First-principles data

α-cristobalite SiO2(101) slab with single (Q3) silanols at a coverage of 4.9 nm⁻², O atom (in Cl3H2HfO3Zr; bonded to H and Zr; accepting an H bond from O) of the adsorbed product of the step Zr-O-H* + HfCl4 → Zr-O-HfCl3* + HCl (earlier: ZrCl4 binds at O-H and loses Cl as HCl, then H2O replaces the grafted group's Cl with OH, releasing HCl (three times)), areal coverage of 0.61 per square nanometer | PBEsol ΔSCF on r2SCAN+rVV10 geometries (remark: its lab check passed, but had no case like this; the product may have lower forms) | O 1s core ionization energy (relative to the vacuum level of the surface with no adsorbate, calibrated using one experimental peak) 538.10 eV | O 1s core-level shift with respect to the substrate line 0.15 eV
monoclinic HfO2(-111) hydroxylated to 2.3 bridged and 2.3 terminal OH groups/nm², surface O atom (bonded to Hf, and to Hf of the adsorbate; accepting an H bond from O; level with the adsorbate-free surface's top heavy atom) beside the adsorbed product of the step O-H* + Hf(OiPr)4 → O-Hf(OiPr)3* + iPrOH, areal coverage of 0.76 per square nanometer | PBEsol ΔSCF on r2SCAN+rVV10 geometries (remark: its lab check passed, but had no case like this; the product may have lower forms) | O 1s core ionization energy (relative to the vacuum level of the surface with no adsorbate, calibrated using one experimental peak) 535.07 eV | O 1s core-level shift with respect to the substrate line -0.27 eV
clean amorphous Al2O3, surface O atom (bonded to 3 Al; 1.3 Å below the surface's top heavy atom; one of 8 alike) | PBEsol ΔSCF on r2SCAN+rVV10 geometries (remark: one small patch, and a learned potential made the glass) | O 1s core ionization energy (vacuum-level reference, calibrated using one measured peak) 537.56 eV | O 1s core-level shift with respect to the substrate line 0.67 eV